First-principles data

crystal	symmetry	system	method	remark	result
HCHO adsorbed on α-cristobalite SiO2(101) with 2.4 OSiMe3 and 2.4 OH per nm²	-	coverage 0.61 per nm², intact	r²SCAN+rVV10	distant slab atoms move, so it may depend on the cell's size; one of several forms of this termination; at best metastable, as a reacted form is lower in r2SCAN+rVV10	min. d(H···O), H-bond with surface O-H as the donor 1.69 Å; maximum change in C–O bond length upon adsorption 0.014 Å; maximum change in C–H bond length upon adsorption -0.009 Å
zinc blende GaAs	-	Er<sub>Ga</sub>, optimal growth conditions for doping, Er at -3.52 eV and Ga at -0.9 eV on a chemical-potential scale where the pure elements are 0	r²SCAN with HSE06 band edges	the defect may not keep this charge in a larger cell; the guest's 4f shell is frozen; not checked against measurements	formation energy at the VBM for charge state +1 2.38 eV
amorphous InGaZnO4 with 6.9 OH per nm²	-	C atom (in C10H31N5Ta; bonded to 3 H and N; one of 10 alike) of reacted Ta(NMe2)5 (turned into C10H31N5Ta (with H from the slab, on Ga and O)), coverage 0.86 per nm²	PBEsol ΔSCF on r²SCAN+rVV10 geometries	not checked against measurements; one small patch, and a learned potential made the glass; the surface is metastable, as it has a lower form; other products may be lower	core-level C 1s binding-energy shift (relative to C bonded to 3 H and N in gaseous Ta(NMe2)5) -0.04 eV
Ge-Ge bond oxidation by aqueous peracetic acid (Ge cluster model GeH(GeH<sub>3</sub>)(OH)-GeH<sub>3</sub>)	-	microsolvated by 3 additional H2O, c(etchant) = 1 mol/L, oxidation in multiple steps	LC-ωPBE-D3(BJ)/SMD//B3LYP-D4	this method missed its lab check	Gibbs free energy of the reactant complex relative to the separated reactants at 25 °C 10.5 kJ/mol; Gibbs activation energy ΔG‡ of TS1 measured from the separate reactants (2 H transfers with formation of the Ge-O bond, 25 °C) 77.1 kJ/mol; ΔG of the first intermediate (adduct) vs. separated reactants at 25 °C 77.1 kJ/mol; relative Gibbs energy of the adduct INT2 (25 °C, separated reactants as zero) 22.7 kJ/mol; Gibbs energy of the third transition state relative to the separated reactants (Ge-O forms, Ge-Ge breaks and O-O breaks, 25 °C) 131.4 kJ/mol; relative free energy of the product complex (PC) at 25 °C, with the sum of the isolated reactants set to zero -359.9 kJ/mol
amorphous Si2N2O	-	one H2O molecule, at one cell's lowest site, centred 2.35 Å from the nearest atom of the undisturbed glass, closest contact H to O 1.79 Å, at rest	r²SCAN+rVV10	a learned potential made the glass; for the intact gas, which may also react with the glass	net AIM charge on the molecule -0.04 e; maximum intramolecular bond distance 0.987 Å; max. glass-atom displacement 0.25 Å; strain energy stored in the glass 0.67 eV
Al–Zr pair (neutral atoms, isolated)	-	collision: head-on, energy: CM frame, electronic state: lowest found	scalar-relativistic MP2	not checked against measurements; less sure, as one determinant describes the pair poorly	classical turning point at 3 eV 1.827 Å; classical turning point at 10 eV 1.568 Å
Hf<sub>0.5</sub>Zr<sub>0.5</sub>O<sub>2</sub> with the monoclinic P21/c structure, Ba acceptors on 3.12% of the cation sublattice, O-site vacancies (1.56%) providing charge compensation	-	epitaxially strained to the (111) plane of the polar phase at +3% biaxial strain, in its own lowest-energy orientation, single Zr<sub>16</sub>Hf<sub>15</sub>BaO<sub>63</sub> SQS	r²SCAN+rVV10	not checked against measurements	shortest pseudocubic lattice parameter 4.993 Å; intermediate axis length of the pseudocubic unit cell 5.167 Å; length of the longest pseudocubic cell edge 5.352 Å
a-InGaZnO (In:Ga:Zn = 1:3:2)	-	O atom (bonded to 1 In and 2 Ga at 1.84 to 2.15 Å), defect-free, melt-quenched sample 3	r2SCAN meta-GGA	such values missed their lab check; a learned potential made the glass	electric quadrupole coupling constant C_Q of the O-17 nucleus 5.20 MHz; asymmetry parameter of the nuclear quadrupole interaction 0.66
amorphous In-Ga-Zn oxide (In:Ga:Zn = 4:2:3)	-	Zn atom (bonded to 4 O; 3.28 Å from the defect) at interstitial H (charge -1; as H on metal; nearest metals In at 1.8 Å, In at 2.0 Å, Ga at 2.8 Å, Zn at 3.3 Å and Zn at 3.4 Å)	HSE06 on r²SCAN geometries	such values missed their lab check; a learned potential made the glass; usually not the lowest form at this charge; includes a lasting rearrangement of the glass	QCC C_Q for Zn-67 27.7 MHz
H abstraction from adsorbed BH<sub>2</sub>OC(CH<sub>3</sub>)(CHC(CH<sub>3</sub>)(O)), giving BHOC(CH<sub>3</sub>)(CHC(CH<sub>3</sub>)(O))* + H*, on Mo(110)	-	-	rev-vdW-DF2	not checked against measurements	reaction energy with each species adsorbed separately -0.10 eV
polar orthorhombic (Pca21) HfO<sub>2</sub> with Si on 6.25% of the cation sites	-	(111)-oriented film at +1% biaxial strain, single Hf<sub>30</sub>Si<sub>2</sub>O<sub>64</sub> special quasirandom structure	HSE06 on r²SCAN+rVV10 geometries	not checked against measurements	calculated electronic band gap (counting any defect levels) 6.1 eV
the aqueous cleavage of the Zr-O bond of Zr(OH)3-OZr(OH)3 (a cluster model of ZrO2) by H2O2 (keeping its O-O bond)	-	3 further explicit waters, etchant at 1 mol/L, a path on which the metal first binds the new group	ωB97M-V/C-PCM//B3LYP-D4	this method missed its lab check; the metal has fewer neighbors than in many solids, so may react far more easily than its film; the metal may hold too few waters; ωB97M-V's barriers on metals are below measured ones; forms with a further bridge, which can be much lower, were left out	ΔG‡(25 °C, largest rise from reactants or any earlier minimum) 78.1 kJ/mol; log10 of the per-bond transition state theory rate in s⁻¹ at 25 °C in 1 M etchant -0.9
gas-phase dissociative ionization e⁻ + WF5(OSiMe3) → WF5⁺ + OSiMe3 + 2 e⁻	-	-	r²SCAN-D4//ωB97X-D3(BJ)	not checked against measurements	thermochemical onset at 0 K 13.58 eV
zinc oxide ZnO	#186	substitutional As solute on the O site at the (0001) growth fault (I1), charge state -1	PBEsol on r²SCAN geometries	not checked against measurements	dopant segregation energy at the site closest to the fault plane, taken from the side of the polar fault with the lower dopant energy, negative values meaning segregation is favored -0.039 eV
reaction Ta(N(CH3)2)(NH2)* → Ta(N(CH3)2)(NH)* + H* on N-terminated ε-TaN(10-11)	-	-	r²SCAN+rVV10//rev-vdW-DF2	the same calculation in rev-vdW-DF2 missed its lab check	activation barrier relative to the adsorbed reactant 0.83 eV
clean Si<sub>0.5</sub>Ge<sub>0.5</sub>(001)-(2×1) surface, pseudomorphically strained to Si (−2.0% strain)	-	reaction PH3(g) → PH2* + H* (dissociative adsorption) at the two atoms of one dimer (bare Ge and bare Ge), lateral cell area of 2.36 nm²	RPBE//r²SCAN+rVV10	r2SCAN+rVV10 missed its lab check on barriers; one random arrangement of the alloy; the adsorbed state is at another site	activation energy from the adsorbed state 1.22 eV